DFT results

HSE06 predicts that Au on Si's site next to Ge on Si's site in diamond cubic Si [Fd-3m] (charge 0, spin 3/2, about C3v symmetry) (remark: the ground state is unsure) has a net spin on all the Au atoms of 0.53 electrons, a net spin on all the Ge atoms of 0.30 electrons and a net spin on all the Si atoms of 2.17 electrons.